DFT results

r²SCAN predicts that Ba2 Ni1 Pt3 Sb4 in P-4m2, tetragonal has a theoretical density of 9.77 g/cm³.
r²SCAN gives Ba1 F1 O2 Sb1 in Cmcm, orthorhombic a theoretical density of 5.52 g/cm³.
r²SCAN gives Ca4 Mg1 Sr15 in P4/mmm, tetragonal a theoretical density of 2.41 g/cm³.
r2SCAN+U predicts that Sr2NiPtO6 in P21/c has a theoretical density of 7.11 g/cm³.
r²SCAN predicts that Ba1 K4 O9 Si3 in Ama2, orthorhombic has a theoretical density of 3.20 g/cm³.
r²SCAN gives Ag1 F5 Sc1 in Immm, orthorhombic a theoretical density of 3.85 g/cm³.
r²SCAN gives Ga1 La1 Ni2 Sn1 in P4/nmm, tetragonal a theoretical density of 7.80 g/cm³.
r²SCAN predicts that lead(II) chromate in Pnma, orthorhombic has a theoretical density of 6.09 g/cm³. Measurements on PbCrO4 (Pnma) find a density of 6.21 g/cm³ (orthorhombic).
r²SCAN predicts that Ga3 La2 Mg1 in Fmmm, orthorhombic has a theoretical density of 5.68 g/cm³.
r²SCAN gives CuGa(SO4)2 in C2/m a theoretical density of 3.57 g/cm³.
r²SCAN predicts that CePdAl in P-62m has a theoretical density of 7.18 g/cm³.
r2SCAN+rVV10 gives Ba3 Cu2 Sb4 Zn2 in P-3m1, trigonal a theoretical density of 6.10 g/cm³.
r²SCAN gives Ni3 Rh1 Sb4 Sr2 in P-4m2, tetragonal a theoretical density of 7.44 g/cm³.
r2SCAN+rVV10 predicts that Al1 Ba1 Zn1 in Cmcm, orthorhombic (remark: elastically unstable) has a theoretical density of 4.14 g/cm³.
r²SCAN predicts that ordered Ca2Ga0.5Al0.5 in F-43m, cubic has a theoretical density of 2.31 g/cm³.
r2SCAN+U predicts that Cr1 O12 P3 Ti2 in C2/c, monoclinic has a theoretical density of 3.22 g/cm³.
r²SCAN gives Bi2 Ca1 Mn2 in P21/m, monoclinic a theoretical density of 7.12 g/cm³.
r²SCAN predicts that Y2FeNiSi4 in Amm2 has a theoretical density of 5.12 g/cm³.
r2SCAN+rVV10 predicts that C10H8Br2CdN2 in C2/c, monoclinic has a theoretical density of 2.57 g/cm³.
r²SCAN gives La2PdAu3Zn4 in P-4m2 a theoretical density of 10.1 g/cm³.
r²SCAN gives LaNi2Al2 in P4/nmm a theoretical density of 5.85 g/cm³.
r²SCAN predicts that YbNi4Au in F-43m has a theoretical density of 12.3 g/cm³.
r²SCAN predicts that Ba1 O8 Si2 U1 in Cmcm, orthorhombic has a theoretical density of 5.19 g/cm³.
r2SCAN+U predicts that Co1 Cu1 F4 in I4/mcm, tetragonal (remark: elastically unstable) has a theoretical density of 5.21 g/cm³.